LiRh3Y2 (11-23) in R-3m; r2SCAN; γ_surf: 1.45 J m-2
Mg2N2Th in P-3m1; r2SCAN; enthalpy of formation: -0.90 eV per atom
CdPtSr in Pnma; PBE; enthalpy of formation: -0.68 eV per atom
Fe2PrSi4Sr in Pm; a learned potential, on a structure that the potential relaxed and DFT didn't; MLIP-relaxed volume (no DFT relaxation): 17.62 Å³ per atom; ΔE_f with both energy and relaxation from an ML potential instead of DFT: -0.460 eV per atom; MLIP energy above competing phases (MLIP-relaxed structure, no DFT relaxation): 83 meV per atom
Si, doped with 10^19.85 cm⁻³ Ga, grown at 950 °C; VASP (PBEsol with hybrid band edges); decimal logarithm of the hole number density per cubic centimetre: 19.85; acceptor level above the valence band maximum: 0.0431 eV; dopant supersaturation: 0.130 eV
Ta2In2C in P-3m1; r2SCAN; calculated density: 11.56 g cm⁻³; cohesive energy E_c: 5.90 eV per atom; DOS at the Fermi level: 0.586 per eV per atom
CNTh2 in I41/amd; r2SCAN; magnetization M: 0.00 μB per atom
LaRhSi in P213; PBEsol; mean atomic volume: 21.2 Å³ per atom
Pr2Pt2Th in R-3; r2SCAN (remark: 4f levels left out); theoretical band gap: 0.00 eV
SiC: 4H-SiC with 1 O added, and 2 C and 1 Si removed, in charge state +2, structure ad2e36; our DFT code (PBEsol); relative energy (starting structure = 0): -2.94 eV
BeCl4Ge in P21/m; vdW-DF-cx; theoretical smallest direct bandgap minus fundamental bandgap of an isolated layer: 0.12 eV; monolayer ionization potential: 6.80 eV; vacuum level difference across the freestanding monolayer: 0.00 eV; theoretical band gap shift of the free-standing single layer relative to the bulk: -0.13 eV; 2D magnetization M_2D of a freestanding layer: 0 μB per nm²
NaBaPt in P63/mmc; PBE; magnetization M: 0.00 μB per atom
P2Rh2Tl in I4/mmm; r2SCAN+rVV10; enthalpy of formation: -0.52 eV per atom
Pt5GaP in P4/mmm; r2SCAN; mean atomic volume: 15.1 Å³ per atom
AcI5Mg in P2/m, Te substituting for I (Te_I); r2SCAN+rVV10, against HSE06's band edges; dopant acceptor level above the VBM: 0.71 eV; trap depth of the deepest defect level, relative to the nearest band edge: 0.71 eV
(111) diamond face strained by −3% with hydrogen on two thirds of its sites and OH on the rest; VASP (HSE06); ionisation energy: 4.26 eV
matlockite-type lanthanum oxychloride; r2SCAN; magnetization M: 0.00 μB per atom
AcCo2P2 in I4/mmm; r2SCAN (remark: the magnetic order is undecided); magnetization M: 0.00 μB per atom
cubic double perovskite AlO6SbSr2; r2SCAN+rVV10; STH binding energy: 0.23 eV; STH level depth: 1.29 eV
α-quartz germanium dioxide; r2SCAN+rVV10; B_0: 44 GPa [measured: bulk modulus 34.3 GPa (quartz structure, isothermal, no pressure derivative given, static compression)]
NiSnTh (100) in F-43m, NSP calculation; r2SCAN+rVV10; γ_surf: 1.50 J m-2
CuGe2Zr (112) in P4/nmm; r2SCAN; r2SCAN E_ads(NH3, molecular): -1.30 eV
Ga4HNb4Pt4 in Cmm2, NSP calculation; r2SCAN; calculated density: 10.72 g cm⁻³; cohesive energy E_c: 5.34 eV per atom; DOS at the Fermi level: 0.45 per eV per atom
COSeTh2 in P63mc; HSE06; theoretical E_g^dir: 2.18 eV